Calculations on BiAlS3 (P2_1/m, monoclinic) with GGA-PBEsol (remark: without LO-TO splitting) yield a highest phonon wavenumber at q = 0 (without LO–TO splitting) of 419 cm⁻¹.
With HSE, we obtain for FrLuO2 (P6_3/mmc, hexagonal) (remark: without LO-TO splitting) a highest phonon wavenumber at q = 0 (without LO–TO splitting) of 475 cm⁻¹.
Calculations on Mn2SiMoC4 (P3m1, trigonal) with PET-OMat-S (machine-learned potential) (remark: without LO-TO splitting) yield a highest phonon wavenumber at q = 0 (without LO–TO splitting) of 781 cm⁻¹.
With PET-OMat-S (machine-learned potential), we obtain for YIrCoSi2 (I-4m2, tetragonal) (remark: without LO-TO splitting) a highest phonon wavenumber at q = 0 (without LO–TO splitting) of 446 cm⁻¹.
With GGA-PBEsol, we obtain for MgZr2Au3 (P4/mmm) (on the lattice of MgTi2Au3) (remark: without LO-TO splitting) a highest phonon wavenumber at q = 0 (without LO–TO splitting) of 306 cm⁻¹.
Calculations on Y8Si5C (I-4, tetragonal) (+2.4% biaxial strain in the (001) plane) with r²SCAN (remark: without LO-TO splitting) yield a highest phonon wavenumber at q = 0 (without LO–TO splitting) of 340 cm⁻¹.
With r²SCAN, we obtain for Ti3AuN (Pm-3m, cubic) (+3% biaxial strain in the (001) plane) (remark: without LO-TO splitting) a highest phonon wavenumber at q = 0 (without LO–TO splitting) of 691 cm⁻¹.
With SevenNet-l3i5 (machine-learned potential), we obtain for KLi2VO4 (I-42m, tetragonal) (remark: without LO-TO splitting) a highest phonon wavenumber at q = 0 (without LO–TO splitting) of 794 cm⁻¹.
Calculations on RaSrBr4 (R-3m, rhombohedral) with GGA-PBEsol (remark: without LO-TO splitting) yield a highest phonon wavenumber at q = 0 (without LO–TO splitting) of 117 cm⁻¹.
Calculations on Y2PdAg (Amm2) with PET-OMat-S (machine-learned potential) (remark: without LO-TO splitting) yield a highest phonon wavenumber at q = 0 (without LO–TO splitting) of 170 cm⁻¹.
With HSE, we obtain for ordered Sr0.5Ca0.5N2 (C2, monoclinic) (+2% uniaxial strain along [010]) (remark: without LO-TO splitting) a highest phonon wavenumber at q = 0 (without LO–TO splitting) of 1662 cm⁻¹.
With r²SCAN, we obtain for ordered Ba0.25Ca0.75O (Cmmm, orthorhombic) (remark: without LO-TO splitting) a highest phonon wavenumber at q = 0 (without LO–TO splitting) of 497 cm⁻¹.
Calculations on Ir2AgZn3 (Cmmm) with PET-OMAD-S (machine-learned potential) (remark: without LO-TO splitting) yield a highest phonon wavenumber at q = 0 (without LO–TO splitting) of 231 cm⁻¹.
Calculations on In2Al2NSb3 (Amm2, orthorhombic) with GGA-PBEsol (remark: without LO-TO splitting) yield a highest phonon wavenumber at q = 0 (without LO–TO splitting) of 883 cm⁻¹.
With r²SCAN, we obtain for VFe3 (Pm-3m) (-0.5% uniaxial strain along [111]) (remark: doubtful; without LO-TO splitting) a highest phonon wavenumber at q = 0 (without LO–TO splitting) of 322 cm⁻¹.
Calculations on RbAgGaF5 (Pmmm) with r²SCAN (remark: without LO-TO splitting) yield a highest phonon wavenumber at q = 0 (without LO–TO splitting) of 562 cm⁻¹.